{"compound": "BaCaAg2Te2F2", "space_group": "P4mm", "method": "DFT-HSE06", "calculated Eg [eV]": 2.17}